compound & symmetry & case & method & calculated minimum direct band gap [eV] \\
\hline
LiHV2O6 & R3 & on the lattice of LiHNb2O6 & PBEsol & 2.592 \\